{"compound": "YMg(100) on a SrMnO3(100) substrate", "method": "r2SCAN+rVV10", "remark": "this method failed a lab check: work of separation", "work of interfacial separation [J/m²]": 7.25}
{"compound": "Lu2SiO5(11-1) on a Ca2Si(001) substrate", "method": "r2SCAN+rVV10", "work of interfacial separation [J/m²]": 1.33, "shortest interatomic distance across the interface [angstrom]": 2.23, "interface dipole [eV]": -0.29}
{"compound": "Cd(0001) in contact with Ti-terminated 211 MAX-type Ti2AlC(0001)", "method": "r2SCAN+rVV10", "work of separation (WoS) [J/m²]": 3.07, "adhesion work (no more than twice the surface energy of the metal) [J/m²]": 0.92, "contact angle (CA) [deg]": 0, "interfacial distance [angstrom]": 2.43}
{"compound": "CoAl(110) on NaF(110) (rock salt structure)", "method": "r2SCAN+rVV10", "remark": "this method failed a lab check: a work of adhesion's change between two substrates", "work of separation (WoS) [J/m²]": 0.61, "adhesion work (no more than twice the surface energy of the metal) [J/m²]": 0.61, "contact angle (CA) [deg]": 140}
{"compound": "RuSi(110) on a ScVO4(101) substrate", "method": "r2SCAN+rVV10", "work of interfacial separation [J/m²]": 1.20, "shortest interatomic distance across the interface [angstrom]": 1.71, "interface dipole [eV]": 1.78}
{"compound": "R3m Ga3PO7(11-20) on R-3m CuInO2(01-12)", "method": "r2SCAN+rVV10", "work of interfacial separation [J/m²]": 1.53, "shortest interatomic distance across the interface [angstrom]": 1.87, "interface dipole [eV]": 0.66}
{"compound": "In(101) in contact with orthorhombic perovskite-type YAlO3(001)", "method": "r2SCAN+rVV10", "remark": "this method failed a lab check: a work of adhesion's change between two substrates", "work of separation (WoS) [J/m²]": 0.72, "adhesion work (no more than twice the surface energy of the metal) [J/m²]": 0.72, "contact angle (CA) [deg]": 67}
{"compound": "Ta(110) in contact with Al2O3(01−12) (corundum type)", "method": "r2SCAN+rVV10", "remark": "this method failed a lab check: a work of adhesion's change between two substrates", "work of separation (WoS) [J/m²]": 2.04, "adhesion work (no more than twice the surface energy of the metal) [J/m²]": 2.04, "contact angle (CA) [deg]": 107}
{"compound": "Pd(001) on B2O3(01−11) (trigonal boria structure)", "method": "r2SCAN+rVV10", "remark": "this method failed a lab check: a work of adhesion's change between two substrates", "work of separation (WoS) [J/m²]": 0.52, "adhesion work (no more than twice the surface energy of the metal) [J/m²]": 0.52, "contact angle (CA) [deg]": 139}
{"compound": "Hf(0001) on a SrMg(110) substrate", "method": "r2SCAN+rVV10", "work of interfacial separation [J/m²]": 1.99, "shortest interatomic distance across the interface [angstrom]": 3.01, "Φ(Hf) − Φ(SrMg) [eV]": 1.71}
{"compound": "Pm(0001) on a Cu(111) substrate", "method": "r2SCAN+rVV10", "work of interfacial separation [J/m²]": 2.80, "shortest interatomic distance across the interface [angstrom]": 2.70, "Φ(Pm) − Φ(Cu) [eV]": -1.62}
{"compound": "bilayer LaSe3", "method": "r2SCAN+rVV10", "remark": "this method failed a lab check: work of separation", "interlayer separation energy [J/m²]": 0.346}
{"compound": "I41/amd Mg2NF(001) on R-3m Ba3As2O8(0001)", "method": "r2SCAN+rVV10", "work of interfacial separation [J/m²]": 0.58, "shortest interatomic distance across the interface [angstrom]": 2.12, "interface dipole [eV]": 1.71}
{"compound": "I4/mmm TaNi2(110) on Pm-3m PrHg(110)", "method": "r2SCAN+rVV10", "work of interfacial separation [J/m²]": 2.74, "shortest interatomic distance across the interface [angstrom]": 2.69, "Φ(TaNi2) − Φ(PrHg) [eV]": 1.48}
{"compound": "Cu2S(102) on a rhombohedral InSe(0001) substrate", "method": "r2SCAN+rVV10", "work of interfacial separation [J/m²]": 0.50, "shortest interatomic distance across the interface [angstrom]": 2.49, "interface dipole [eV]": 0.62}
{"compound": "LaMg(100) on a MgF2(110) substrate", "method": "r2SCAN+rVV10", "remark": "this method failed a lab check: work of separation", "work of interfacial separation [J/m²]": 0.77}
{"compound": "Fd-3m Lu2Sn2O7(110) on Cc Cu2GeS3(010)", "method": "r2SCAN+rVV10", "work of interfacial separation [J/m²]": 1.00, "shortest interatomic distance across the interface [angstrom]": 1.82, "interface dipole [eV]": -0.58}
{"compound": "WSi2(110) on a body-centered cubic W(111) substrate", "method": "r2SCAN+rVV10", "work of interfacial separation [J/m²]": 4.83, "shortest interatomic distance across the interface [angstrom]": 2.38, "Φ(WSi2) − Φ(W) [eV]": 0.03}
{"compound": "Rb2S(110) on a Si(110) substrate", "method": "r2SCAN+rVV10", "work of interfacial separation [J/m²]": 0.93, "shortest interatomic distance across the interface [angstrom]": 2.18, "interface dipole [eV]": -3.33}
{"compound": "TlErS2(0001) on a MgSiAs2(110) substrate", "method": "r2SCAN+rVV10", "work of interfacial separation [J/m²]": 0.24, "shortest interatomic distance across the interface [angstrom]": 2.99, "interface dipole [eV]": -0.36}
{"compound": "P21/m HfSe3(001) on Fm-3m CsH(100)", "method": "r2SCAN+rVV10", "work of interfacial separation [J/m²]": 0.32, "shortest interatomic distance across the interface [angstrom]": 3.56, "interface dipole [eV]": 1.94}
{"compound": "CuAu(101) in contact with delafossite-type CuAlO2(01−12)", "method": "r2SCAN+rVV10", "remark": "this method failed a lab check: a work of adhesion's change between two substrates", "work of separation (WoS) [J/m²]": 1.06, "adhesion work (no more than twice the surface energy of the metal) [J/m²]": 1.06, "contact angle (CA) [deg]": 104}
{"compound": "Sm2O2Te(103) on an AlSb(110) substrate", "method": "r2SCAN+rVV10", "work of interfacial separation [J/m²]": 0.91, "shortest interatomic distance across the interface [angstrom]": 1.82, "interface dipole [eV]": -1.63}
{"compound": "Cr(110) in contact with rock salt-type ZrN(110)", "method": "r2SCAN+rVV10", "work of separation (WoS) [J/m²]": 4.05, "adhesion work (no more than twice the surface energy of the metal) [J/m²]": 4.05, "contact angle (CA) [deg]": 73, "interfacial distance [angstrom]": 2.14}